Relaxed structures from a DFT study of W(NtBu)2(NMe2)2 adsorbed on Ge(100)-(2×1), with one OH and one H on each dimer, and every OH on the same side of the row

They can include metastable forms and reference structures, such as a clean host or a free molecule. Learned potentials proposed many of the starting structures, and made any amorphous part.

A slab (C12Ge112H78N4O8W), relaxed in r2SCAN+rVV10 with the first 64 atoms held:
215
Lattice="15.9997 0 0 0 15.9997 0 0 0 35" pbc="T T F"
H 0.801 2 5.005
H 3.195 2 5
H 4.801 2.001 5.005
H 7.194 2.001 5
H 8.801 2 5.005
H 11.194 2 5
H 12.801 2.001 5.005
H 15.194 2.001 5
H 0.803 6 5.005
H 3.202 6 5.012
H 4.803 6 5.005
H 7.202 6 5.012
H 8.803 6 5.005
H 11.202 6 5.012
H 12.803 6 5.005
H 15.202 6 5.012
H 0.801 9.999 5.005
H 3.195 9.999 5
H 4.801 10 5.005
H 7.194 10 5
H 8.801 9.999 5.005
H 11.194 9.999 5
H 12.801 10 5.005
H 15.194 10 5
H 0.803 14 5.005
H 3.202 13.999 5.012
H 4.803 14 5.005
H 7.202 13.999 5.012
H 8.803 14 5.005
H 11.202 13.999 5.012
H 12.803 14 5.005
H 15.202 13.999 5.012
Ge 2 2 5.94
Ge 6 2 5.94
Ge 10 2 5.94
Ge 14 2 5.94
Ge 2 6 5.94
Ge 6 6 5.94
Ge 10 6 5.94
Ge 14 6 5.94
Ge 2 10 5.94
Ge 6 10 5.94
Ge 10 10 5.94
Ge 14 10 5.94
Ge 2 14 5.94
Ge 6 14 5.94
Ge 10 14 5.94
Ge 14 14 5.94
Ge 2 0 7.354
Ge 6 0 7.354
Ge 10 0 7.354
Ge 14 0 7.354
Ge 2 4 7.354
Ge 6 4 7.354
Ge 10 4 7.354
Ge 14 4 7.354
Ge 2 8 7.354
Ge 6 8 7.354
Ge 10 8 7.354
Ge 14 8 7.354
Ge 2 12 7.354
Ge 6 12 7.354
Ge 10 12 7.354
Ge 14 12 7.354
Ge 4.003 0.03 8.765
Ge 7.996 0.03 8.764
Ge 12.002 0.029 8.761
Ge 15.997 0.03 8.762
Ge 4.009 3.973 8.764
Ge 7.99 3.971 8.764
Ge 12.009 3.973 8.758
Ge 15.992 3.973 8.761
Ge -0.001 8.03 8.76
Ge 4.003 8.032 8.765
Ge 7.998 8.028 8.764
Ge 12.001 8.033 8.761
Ge 4.011 11.974 8.765
Ge 7.987 11.972 8.762
Ge 12.01 11.969 8.758
Ge 15.989 11.971 8.76
Ge 4.019 6.001 10.099
Ge 7.991 5.999 10.099
Ge 12.019 6.002 10.089
Ge 15.996 6.003 10.094
Ge 4.027 14.002 10.102
Ge 7.972 14 10.096
Ge 12.019 13.996 10.088
Ge 15.974 13.999 10.092
Ge 12.01 2.003 10.246
Ge 15.99 10 10.25
Ge 4.013 2.002 10.257
Ge 7.983 2.001 10.258
Ge 15.986 2.002 10.25
Ge 4.01 10.003 10.258
Ge 7.987 10.001 10.253
Ge 12.003 10.004 10.253
Ge 2.008 5.969 11.442
Ge 10.01 5.966 11.433
Ge 1.996 13.948 11.41
Ge 9.998 13.943 11.405
Ge 6.005 6.014 11.501
Ge 14.007 6.018 11.484
Ge 6.003 14.034 11.531
Ge 13.994 14.026 11.509
Ge 1.997 2.008 11.681
Ge 10.002 2.003 11.677
Ge 13.995 1.998 11.732
Ge 1.996 9.997 11.691
Ge 6.003 10.01 11.739
Ge 9.993 10.008 11.693
Ge 13.997 10.007 11.724
Ge 5.996 1.995 11.754
Ge 10.008 7.884 12.936
Ge 1.994 15.869 12.891
Ge 9.992 15.863 12.876
Ge 2.006 4.091 13.016
Ge 6.002 4.109 13.043
Ge 10.015 4.087 13.008
Ge 14.003 4.112 13.016
Ge 2.009 7.882 12.955
Ge 2 12.087 13.005
Ge 9.99 12.098 13.017
Ge 13.989 12.109 13.03
Ge 6.002 7.915 13.075
Ge 13.999 7.917 13.058
Ge 6.01 12.116 13.052
Ge 5.984 15.926 13.146
Ge 13.975 15.924 13.106
Ge 0.047 7.232 14.243
Ge 8.062 7.233 14.243
Ge 0.062 15.225 14.222
Ge 0.006 4.72 14.278
Ge 3.992 4.728 14.296
Ge 8.025 4.718 14.276
Ge 12.006 4.737 14.275
Ge 3.969 7.241 14.274
Ge 11.965 7.246 14.253
Ge 0.005 12.716 14.273
Ge 3.986 12.713 14.286
Ge 11.983 12.727 14.283
Ge 8.014 12.754 14.312
Ge 3.894 15.219 14.275
Ge 11.905 15.236 14.256
Ge 8.092 15.275 14.281
H 5.768 1.363 15.653
H 0.011 4.211 15.729
H 3.96 4.21 15.742
H 8.065 4.211 15.727
H 12.026 4.239 15.726
H 0.024 12.221 15.73
H 3.955 12.198 15.733
H 11.968 12.207 15.729
H 8.042 12.216 15.751
O 0.346 7.917 15.888
O 3.923 7.912 15.94
O 8.401 7.933 15.873
O 11.919 7.912 15.921
O 3.589 15.827 15.936
O 0.484 15.907 15.851
O 8.636 15.948 15.854
O 11.666 15.884 15.913
H 2.63 15.906 16.066
H 10.706 15.958 16.064
H 3.006 7.99 16.236
H 11.001 8 16.21
H 7.984 0.439 16.415
H 6.279 2.905 16.375
H 7.728 7.691 16.52
H 15.574 7.843 16.46
H 15.82 15.72 16.524
C 5.866 1.923 16.594
H 11.035 2.155 16.755
H 6.572 5.661 16.856
H 4.852 2.039 16.994
H 9.857 3.459 17.007
H 6.022 15.293 16.982
N 6.73 1.209 17.529
C 10.524 2.761 17.512
H 8.963 5.966 17.731
C 6.206 5.791 17.878
C 6.176 15.902 17.882
H 11.289 3.342 18.047
H 5.281 5.22 17.972
H 5.967 6.845 18.04
H 5.2 0.001 18.371
H 11.18 0.338 18.392
N 9.783 1.914 18.432
H 6.858 15.371 18.546
N 7.538 3.917 18.618
C 8.554 6.093 18.735
W 7.89 2.199 18.827
C 7.251 5.298 18.889
H 8.383 7.159 18.91
C 10.656 0.973 19.116
H 9.296 5.739 19.453
H 11.417 1.51 19.7
H 10.082 0.341 19.79
C 6.704 5.463 20.309
N 7.595 1.541 20.431
H 5.774 4.903 20.42
H 6.506 6.515 20.527
H 7.425 5.084 21.035
H 5.152 1.61 21.517
H 6.394 15.396 21.471
C 7.28 1.344 21.819
H 8.126 15.346 21.831
H 6.008 3.09 21.975
C 5.944 2.016 22.149
C 7.184 15.836 22.082
H 9.358 1.496 22.423
H 8.472 3.027 22.477
C 8.4 1.956 22.67
H 6.96 15.643 23.133
H 5.678 1.845 23.194
H 8.202 1.802 23.733

A slab (C12Ge112H78N4O8W), relaxed in r2SCAN+rVV10 with the first 64 atoms held:
215
Lattice="15.9997 0 0 0 15.9997 0 0 0 35" pbc="T T F"
H 0.801 2 5.005
H 3.195 2 5
H 4.801 2.001 5.005
H 7.194 2.001 5
H 8.801 2 5.005
H 11.194 2 5
H 12.801 2.001 5.005
H 15.194 2.001 5
H 0.803 6 5.005
H 3.202 6 5.012
H 4.803 6 5.005
H 7.202 6 5.012
H 8.803 6 5.005
H 11.202 6 5.012
H 12.803 6 5.005
H 15.202 6 5.012
H 0.801 9.999 5.005
H 3.195 9.999 5
H 4.801 10 5.005
H 7.194 10 5
H 8.801 9.999 5.005
H 11.194 9.999 5
H 12.801 10 5.005
H 15.194 10 5
H 0.803 14 5.005
H 3.202 13.999 5.012
H 4.803 14 5.005
H 7.202 13.999 5.012
H 8.803 14 5.005
H 11.202 13.999 5.012
H 12.803 14 5.005
H 15.202 13.999 5.012
Ge 2 2 5.94
Ge 6 2 5.94
Ge 10 2 5.94
Ge 14 2 5.94
Ge 2 6 5.94
Ge 6 6 5.94
Ge 10 6 5.94
Ge 14 6 5.94
Ge 2 10 5.94
Ge 6 10 5.94
Ge 10 10 5.94
Ge 14 10 5.94
Ge 2 14 5.94
Ge 6 14 5.94
Ge 10 14 5.94
Ge 14 14 5.94
Ge 2 0 7.354
Ge 6 0 7.354
Ge 10 0 7.354
Ge 14 0 7.354
Ge 2 4 7.354
Ge 6 4 7.354
Ge 10 4 7.354
Ge 14 4 7.354
Ge 2 8 7.354
Ge 6 8 7.354
Ge 10 8 7.354
Ge 14 8 7.354
Ge 2 12 7.354
Ge 6 12 7.354
Ge 10 12 7.354
Ge 14 12 7.354
Ge 4.003 0.031 8.765
Ge 7.996 0.03 8.764
Ge 12.003 0.031 8.761
Ge 15.998 0.03 8.763
Ge 4.006 3.969 8.764
Ge 7.994 3.97 8.763
Ge 12.005 3.971 8.76
Ge 15.995 3.971 8.762
Ge -0.001 8.031 8.761
Ge 4.002 8.028 8.762
Ge 7.998 8.027 8.763
Ge 12.002 8.03 8.759
Ge 4.008 11.974 8.762
Ge 7.99 11.972 8.761
Ge 12.01 11.971 8.758
Ge 15.991 11.974 8.762
Ge 0 6.001 10.093
Ge 4.01 5.998 10.097
Ge 7.998 5.998 10.098
Ge 12.01 6.001 10.09
Ge 4.025 14.002 10.1
Ge 7.976 13.999 10.096
Ge 12.024 13.999 10.088
Ge 15.978 14.002 10.099
Ge 4.001 10.001 10.248
Ge 7.994 10 10.248
Ge 12.006 10 10.246
Ge 4.013 2 10.26
Ge 7.983 2.001 10.257
Ge 12.007 2.001 10.252
Ge 15.987 2 10.255
Ge 15.992 10.002 10.25
Ge 2.002 13.957 11.42
Ge 10.004 13.954 11.405
Ge 2.004 5.981 11.454
Ge 6.004 5.993 11.481
Ge 10.009 5.98 11.451
Ge 14.005 6.001 11.471
Ge 6.002 14.03 11.522
Ge 13.996 14.025 11.514
Ge 1.998 2.007 11.689
Ge 9.996 2.005 11.684
Ge 13.996 1.994 11.737
Ge 1.996 9.998 11.696
Ge 5.996 10.008 11.712
Ge 10.002 9.996 11.689
Ge 13.997 10.008 11.718
Ge 5.999 1.989 11.754
Ge 2.007 15.873 12.913
Ge 9.998 15.866 12.893
Ge 1.999 4.096 13.018
Ge 6.001 4.103 13.046
Ge 10.007 4.094 13.013
Ge 13.999 4.107 13.02
Ge 2.002 7.892 12.982
Ge 6 7.908 13.021
Ge 10.01 7.894 12.976
Ge 14 7.905 13.024
Ge 2.003 12.09 13.007
Ge 5.996 12.102 13.03
Ge 10.008 12.09 12.992
Ge 13.99 12.106 13.036
Ge 6.012 15.915 13.139
Ge 13.983 15.921 13.115
Ge 0.022 7.236 14.248
Ge 8.027 7.25 14.237
Ge 0.071 15.224 14.237
Ge 0 4.723 14.281
Ge 3.988 4.736 14.289
Ge 8.019 4.743 14.276
Ge 11.999 4.724 14.284
Ge 3.993 7.246 14.252
Ge 11.995 7.237 14.254
Ge 0.007 12.713 14.278
Ge 3.989 12.715 14.288
Ge 8.017 12.7 14.265
Ge 11.982 12.727 14.286
Ge 3.934 15.225 14.269
Ge 8.103 15.209 14.272
Ge 11.913 15.24 14.27
H 0.007 4.212 15.731
H 3.953 4.239 15.742
H 11.999 4.209 15.73
H 8.072 4.272 15.734
H 8.051 12.149 15.701
H 0.029 12.213 15.732
H 3.965 12.191 15.733
H 11.955 12.196 15.728
H 5.493 1.955 15.873
O 0.223 7.928 15.9
O 4.078 7.932 15.914
O 8.229 7.935 15.893
O 12.078 7.925 15.914
O 8.583 15.839 15.873
O 0.488 15.892 15.873
O 3.713 15.869 15.936
O 11.68 15.893 15.925
H 2.762 15.912 16.124
H 10.721 15.941 16.087
H 3.2 7.979 16.311
H 11.201 7.966 16.312
H 7.19 1.953 16.405
H 7.399 7.926 16.384
H 15.393 7.918 16.392
H 15.803 15.729 16.53
H 8.053 15.457 16.639
C 6.178 2.253 16.68
H 6.142 3.348 16.765
H 10.216 2.314 17.048
H 6.311 13.267 17.126
H 3.721 1.792 17.526
H 5.318 14.68 17.525
H 9.355 3.667 17.803
H 8.622 13.18 17.779
N 5.768 1.624 17.924
C 10.156 2.939 17.942
C 6.129 14.042 17.883
H 11.1 3.478 18.055
N 7.346 14.826 18.094
C 4.433 2.035 18.321
H 11.139 0.446 18.485
H 4.397 3.12 18.491
C 8.457 13.976 18.516
H 9.368 14.569 18.599
H 5.803 13.539 18.803
W 7.056 0.616 18.978
N 8.653 1.354 18.966
H 4.137 1.525 19.235
C 9.877 2.074 19.177
C 11.015 1.065 19.375
H 8.26 13.499 19.486
H 11.956 1.588 19.559
H 10.801 0.419 20.229
H 8.906 3.653 20.298
C 9.741 2.96 20.419
N 6.366 0.383 20.586
H 10.654 3.538 20.578
H 9.557 2.348 21.303
C 6.335 0.407 22.025
H 4.191 0.101 22.101
H 5.374 2.347 22.09
H 8.487 0.272 22.208
H 7.141 2.412 22.157
H 5.136 14.606 22.151
H 7.663 14.706 22.224
C 6.262 1.862 22.498
C 5.096 15.639 22.499
C 7.604 15.74 22.567
H 6.216 1.912 23.588
H 5.037 15.64 23.59
H 7.608 15.747 23.659

A slab (C12Ge112H78N4O8W), relaxed in r2SCAN+rVV10 with the first 64 atoms held:
215
Lattice="15.9997 0 0 0 15.9997 0 0 0 35" pbc="T T F"
H 0.801 2 5.005
H 3.195 2 5
H 4.801 2.001 5.005
H 7.194 2.001 5
H 8.801 2 5.005
H 11.194 2 5
H 12.801 2.001 5.005
H 15.194 2.001 5
H 0.803 6 5.005
H 3.202 6 5.012
H 4.803 6 5.005
H 7.202 6 5.012
H 8.803 6 5.005
H 11.202 6 5.012
H 12.803 6 5.005
H 15.202 6 5.012
H 0.801 9.999 5.005
H 3.195 9.999 5
H 4.801 10 5.005
H 7.194 10 5
H 8.801 9.999 5.005
H 11.194 9.999 5
H 12.801 10 5.005
H 15.194 10 5
H 0.803 14 5.005
H 3.202 13.999 5.012
H 4.803 14 5.005
H 7.202 13.999 5.012
H 8.803 14 5.005
H 11.202 13.999 5.012
H 12.803 14 5.005
H 15.202 13.999 5.012
Ge 2 2 5.94
Ge 6 2 5.94
Ge 10 2 5.94
Ge 14 2 5.94
Ge 2 6 5.94
Ge 6 6 5.94
Ge 10 6 5.94
Ge 14 6 5.94
Ge 2 10 5.94
Ge 6 10 5.94
Ge 10 10 5.94
Ge 14 10 5.94
Ge 2 14 5.94
Ge 6 14 5.94
Ge 10 14 5.94
Ge 14 14 5.94
Ge 2 0 7.354
Ge 6 0 7.354
Ge 10 0 7.354
Ge 14 0 7.354
Ge 2 4 7.354
Ge 6 4 7.354
Ge 10 4 7.354
Ge 14 4 7.354
Ge 2 8 7.354
Ge 6 8 7.354
Ge 10 8 7.354
Ge 14 8 7.354
Ge 2 12 7.354
Ge 6 12 7.354
Ge 10 12 7.354
Ge 14 12 7.354
Ge 4.003 0.031 8.765
Ge 7.997 0.03 8.764
Ge 12.003 0.031 8.761
Ge 15.998 0.03 8.764
Ge 4.006 3.97 8.764
Ge 7.994 3.971 8.763
Ge 12.005 3.971 8.761
Ge 15.995 3.971 8.763
Ge -0.001 8.031 8.762
Ge 4.002 8.028 8.763
Ge 7.998 8.027 8.763
Ge 12.002 8.03 8.759
Ge 4.008 11.975 8.763
Ge 7.99 11.972 8.761
Ge 12.01 11.971 8.758
Ge 15.991 11.974 8.763
Ge 0 6.002 10.093
Ge 4.01 5.998 10.097
Ge 7.998 5.998 10.098
Ge 12.01 6.001 10.091
Ge 4.025 14.003 10.1
Ge 7.976 14 10.096
Ge 12.025 13.999 10.088
Ge 15.978 14.002 10.1
Ge 4.001 10.001 10.249
Ge 7.994 10 10.249
Ge 12.006 10 10.246
Ge 4.013 2 10.261
Ge 7.983 2.001 10.257
Ge 12.008 2.001 10.252
Ge 15.988 2 10.255
Ge 15.992 10.002 10.251
Ge 2.002 13.959 11.421
Ge 10.005 13.955 11.405
Ge 2.004 5.981 11.454
Ge 6.004 5.994 11.482
Ge 10.009 5.98 11.452
Ge 14.004 6.002 11.471
Ge 6.003 14.031 11.523
Ge 13.996 14.025 11.515
Ge 1.999 2.008 11.69
Ge 9.996 2.006 11.684
Ge 13.996 1.994 11.737
Ge 1.996 9.999 11.697
Ge 5.996 10.008 11.713
Ge 10.003 9.997 11.69
Ge 13.996 10.009 11.718
Ge 6 1.989 11.754
Ge 2.007 15.874 12.916
Ge 9.998 15.867 12.893
Ge 1.999 4.096 13.019
Ge 6.001 4.104 13.046
Ge 10.006 4.094 13.014
Ge 13.998 4.108 13.021
Ge 2.002 7.893 12.983
Ge 6 7.909 13.021
Ge 10.01 7.894 12.977
Ge 14 7.905 13.024
Ge 2.003 12.091 13.008
Ge 5.997 12.104 13.031
Ge 10.008 12.091 12.992
Ge 13.99 12.107 13.036
Ge 6.013 15.916 13.14
Ge 13.983 15.921 13.115
Ge 0.022 7.237 14.248
Ge 8.027 7.25 14.238
Ge 0.07 15.225 14.238
Ge 0 4.724 14.282
Ge 3.989 4.736 14.289
Ge 8.018 4.742 14.277
Ge 11.998 4.724 14.285
Ge 3.993 7.247 14.253
Ge 11.995 7.237 14.255
Ge 0.008 12.714 14.278
Ge 3.99 12.716 14.289
Ge 8.017 12.703 14.267
Ge 11.982 12.728 14.287
Ge 3.936 15.226 14.271
Ge 8.105 15.213 14.274
Ge 11.912 15.241 14.272
H 0.007 4.212 15.732
H 3.954 4.24 15.743
H 11.998 4.208 15.731
H 8.069 4.268 15.735
H 0.029 12.214 15.733
H 3.966 12.192 15.734
H 8.053 12.151 15.702
H 11.955 12.195 15.729
H 5.49 1.961 15.91
O 0.222 7.928 15.901
O 4.079 7.933 15.914
O 8.228 7.934 15.894
O 12.078 7.924 15.915
O 0.485 15.893 15.874
O 3.718 15.87 15.938
O 8.587 15.85 15.872
O 11.679 15.898 15.925
H 2.768 15.914 16.128
H 10.719 15.951 16.086
H 3.201 7.979 16.312
H 11.201 7.964 16.314
H 7.188 1.964 16.437
H 7.397 7.927 16.384
H 15.393 7.919 16.392
H 15.797 15.732 16.53
H 8.063 15.468 16.642
C 6.175 2.258 16.717
H 6.135 3.352 16.808
H 10.208 2.372 17.097
H 6.342 13.271 17.127
H 5.341 14.675 17.541
H 3.722 1.773 17.564
H 8.659 13.198 17.772
H 9.318 3.698 17.866
C 6.159 14.04 17.89
N 5.772 1.62 17.958
C 10.134 2.984 17.998
H 11.067 3.54 18.119
N 7.371 14.831 18.1
C 4.434 2.02 18.36
H 11.158 0.501 18.509
H 4.39 3.104 18.532
C 8.491 13.989 18.513
H 9.397 14.588 18.596
H 5.841 13.529 18.809
W 7.067 0.61 19.002
N 8.658 1.362 19.001
C 9.87 2.098 19.222
H 4.143 1.503 19.272
C 11.024 1.107 19.406
H 8.301 13.506 19.481
H 11.957 1.645 19.595
H 10.824 0.448 20.253
H 8.872 3.647 20.363
C 9.718 2.966 20.475
N 6.379 0.344 20.606
H 10.622 3.557 20.643
H 9.543 2.34 21.351
C 6.352 0.327 22.045
H 5.198 14.494 22.12
H 4.215 15.964 22.116
H 8.507 0.241 22.223
H 5.342 2.241 22.167
H 7.108 2.348 22.232
H 7.721 14.654 22.194
C 5.133 15.515 22.498
C 6.244 1.767 22.559
C 7.637 15.677 22.567
H 5.077 15.481 23.589
H 6.199 1.785 23.65
H 7.642 15.652 23.659

A slab (C12Ge112H78N4O8W), relaxed in r2SCAN+rVV10 with the first 64 atoms held:
215
Lattice="15.9997 0 0 0 15.9997 0 0 0 35" pbc="T T F"
H 0.801 2 5.005
H 3.195 2 5
H 4.801 2.001 5.005
H 7.194 2.001 5
H 8.801 2 5.005
H 11.194 2 5
H 12.801 2.001 5.005
H 15.194 2.001 5
H 0.803 6 5.005
H 3.202 6 5.012
H 4.803 6 5.005
H 7.202 6 5.012
H 8.803 6 5.005
H 11.202 6 5.012
H 12.803 6 5.005
H 15.202 6 5.012
H 0.801 9.999 5.005
H 3.195 9.999 5
H 4.801 10 5.005
H 7.194 10 5
H 8.801 9.999 5.005
H 11.194 9.999 5
H 12.801 10 5.005
H 15.194 10 5
H 0.803 14 5.005
H 3.202 13.999 5.012
H 4.803 14 5.005
H 7.202 13.999 5.012
H 8.803 14 5.005
H 11.202 13.999 5.012
H 12.803 14 5.005
H 15.202 13.999 5.012
Ge 2 2 5.94
Ge 6 2 5.94
Ge 10 2 5.94
Ge 14 2 5.94
Ge 2 6 5.94
Ge 6 6 5.94
Ge 10 6 5.94
Ge 14 6 5.94
Ge 2 10 5.94
Ge 6 10 5.94
Ge 10 10 5.94
Ge 14 10 5.94
Ge 2 14 5.94
Ge 6 14 5.94
Ge 10 14 5.94
Ge 14 14 5.94
Ge 2 0 7.354
Ge 6 0 7.354
Ge 10 0 7.354
Ge 14 0 7.354
Ge 2 4 7.354
Ge 6 4 7.354
Ge 10 4 7.354
Ge 14 4 7.354
Ge 2 8 7.354
Ge 6 8 7.354
Ge 10 8 7.354
Ge 14 8 7.354
Ge 2 12 7.354
Ge 6 12 7.354
Ge 10 12 7.354
Ge 14 12 7.354
Ge -0.001 0.028 8.761
Ge 4.004 0.033 8.766
Ge 7.996 0.033 8.768
Ge 12.001 0.032 8.762
Ge 4.012 3.969 8.763
Ge 7.989 3.973 8.768
Ge 12.009 3.971 8.761
Ge 15.99 3.969 8.757
Ge 4.003 8.027 8.762
Ge 7.998 8.025 8.766
Ge 12.001 8.029 8.76
Ge 15.998 8.033 8.756
Ge 4.011 11.975 8.761
Ge 7.989 11.974 8.765
Ge 12.01 11.971 8.758
Ge 15.989 11.973 8.757
Ge 4.028 5.998 10.096
Ge 7.983 5.999 10.11
Ge 12.016 6 10.092
Ge 15.986 6.001 10.078
Ge 4.026 14.003 10.098
Ge 7.979 14.004 10.103
Ge 12.021 13.999 10.09
Ge 15.981 13.998 10.092
Ge 15.992 1.998 10.248
Ge 4.009 10.001 10.245
Ge 12.009 10 10.246
Ge 15.982 10.003 10.244
Ge 4.018 2.002 10.264
Ge 7.98 2.003 10.267
Ge 12.004 2.002 10.254
Ge 7.99 9.999 10.252
Ge 2.001 5.951 11.406
Ge 10.007 5.953 11.437
Ge 2.002 13.951 11.416
Ge 10.006 13.953 11.42
Ge 6 6.02 11.525
Ge 14.008 6.028 11.484
Ge 6 14.036 11.524
Ge 14 14.023 11.502
Ge 2.001 2.006 11.686
Ge 9.994 2.008 11.695
Ge 14.002 1.999 11.724
Ge 1.992 10.004 11.669
Ge 5.996 9.999 11.727
Ge 10.004 9.998 11.683
Ge 13.995 10.003 11.729
Ge 5.997 2.007 11.773
Ge 1.997 7.874 12.884
Ge 10.015 7.876 12.925
Ge 2.005 15.869 12.905
Ge 10.009 15.87 12.912
Ge 2.008 4.098 13.007
Ge 10.004 4.09 13.036
Ge 14.009 4.115 12.998
Ge 1.999 12.082 13.003
Ge 5.994 12.102 13.023
Ge 10.009 12.084 13.006
Ge 13.991 12.11 13.029
Ge 5.998 4.122 13.079
Ge 5.991 7.929 13.101
Ge 13.993 7.919 13.079
Ge 5.992 15.922 13.146
Ge 13.993 15.922 13.091
Ge 0.068 7.232 14.218
Ge 8.072 7.258 14.249
Ge 0.069 15.223 14.229
Ge 8.09 15.195 14.245
Ge 0.008 4.722 14.267
Ge 8.019 4.743 14.32
Ge 12.022 4.716 14.272
Ge 3.973 4.758 14.307
Ge 11.954 7.229 14.269
Ge 3.918 7.276 14.257
Ge 0.006 12.713 14.274
Ge 3.987 12.699 14.282
Ge 8.008 12.692 14.271
Ge 11.989 12.729 14.291
Ge 3.913 15.205 14.276
Ge 11.943 15.244 14.268
H 0.015 4.218 15.72
H 3.895 4.233 15.748
H 12.099 4.173 15.703
H 0.027 12.213 15.728
H 3.967 12.178 15.727
H 8.028 12.193 15.725
H 11.976 12.2 15.734
H 8.044 4.257 15.776
O 0.469 7.931 15.842
O 8.471 8.007 15.845
O 11.856 7.888 15.936
O 3.692 8.032 15.872
O 8.579 15.791 15.884
O 0.48 15.902 15.86
O 11.814 15.934 15.919
H 5.344 1.5 16.036
O 3.657 15.812 15.95
H 2.743 8.086 16.064
H 2.703 15.893 16.11
H 7.1 1.771 16.244
H 10.926 8.002 16.179
H 10.878 15.96 16.17
H 9.986 2.871 16.357
H 5.974 3.12 16.406
H 15.77 7.8 16.492
H 7.77 7.888 16.497
H 7.887 15.668 16.546
H 15.79 15.753 16.515
C 6.104 2.053 16.593
H 10.082 5.35 16.689
H 6.812 6.147 16.941
H 5.284 7.038 17.234
C 10.088 2.762 17.448
H 5.387 5.289 17.501
C 5.931 6.232 17.585
H 9.567 1.851 17.741
H 11.158 2.638 17.664
C 10.21 5.144 17.765
H 5.469 15.687 17.769
H 3.797 1.662 18.047
H 11.29 5.083 17.951
C 5.958 1.782 18.096
N 9.541 3.915 18.14
H 7.174 15.991 18.242
H 4.43 3.295 18.34
H 9.807 5.988 18.321
C 6.132 0.287 18.396
C 4.572 2.236 18.562
H 7.983 7.838 18.579
N 6.983 2.509 18.789
H 6.408 8.618 18.859
C 6.375 6.449 19.036
C 7.069 7.809 19.178
H 5.904 0.081 19.444
W 8.021 3.802 19.387
N 7.312 5.42 19.394
H 4.466 2.093 19.639
H 4.436 7.162 19.699
H 4.674 5.412 19.879
C 5.158 6.386 19.963
H 7.355 7.982 20.217
H 8.282 1.283 21.007
H 5.465 6.528 21.001
N 8.563 3.35 21.219
C 8.616 2.002 21.752
H 8.862 5.344 21.797
H 9.638 1.738 22.057
C 8.951 4.339 22.206
H 9.989 4.188 22.531
H 7.974 1.909 22.639
H 8.312 4.27 23.098

The free adsorbate (C12H30N4W), relaxed in r2SCAN+rVV10:
47
C12H30N4W
W 0.189 -0.435 -0.594
C 0.956 3.441 -0.485
C -0.374 2.679 -0.512
C -1.267 3.228 -1.631
C -1.084 2.82 0.837
N -0.103 1.296 -0.787
H 1.471 3.341 -1.442
H 1.603 3.039 0.297
H 0.788 4.503 -0.29
H -2.209 2.678 -1.666
H -1.486 4.285 -1.465
H -0.77 3.123 -2.597
H -0.458 2.415 1.634
H -2.025 2.267 0.825
H -1.296 3.869 1.056
C -1.705 -0.731 2.732
C -0.307 -1.275 2.421
C 0.746 -0.513 3.234
C -0.244 -2.769 2.76
N -0.031 -1.113 1.022
H -1.757 0.332 2.493
H -2.454 -1.254 2.135
H -1.945 -0.865 3.79
H 1.745 -0.884 2.999
H 0.71 0.55 2.991
H 0.571 -0.635 4.305
H -0.986 -3.319 2.178
H -0.443 -2.933 3.821
H 0.744 -3.17 2.525
C -1.476 -2.731 -1.61
N -1.064 -1.353 -1.797
C -1.704 -0.752 -2.952
H -1.195 -3.348 -2.475
H -1.009 -3.154 -0.722
H -2.567 -2.8 -1.495
H -1.431 -1.282 -3.875
H -1.41 0.291 -3.051
H -2.798 -0.8 -2.858
C 2.771 0.016 -2.08
N 2.063 -0.764 -1.081
C 2.912 -1.787 -0.502
H 2.13 0.8 -2.479
H 3.103 -0.617 -2.913
H 3.664 0.487 -1.645
H 2.376 -2.334 0.271
H 3.811 -1.34 -0.056
H 3.246 -2.503 -1.266
